formula	space group	theory	TiRu2Si–TiOs2Si mixing energy (Fm-3m endmembers as reference) [meV/atom]
OsRu3Si2Ti2	Pn-3m	r2SCAN	0.167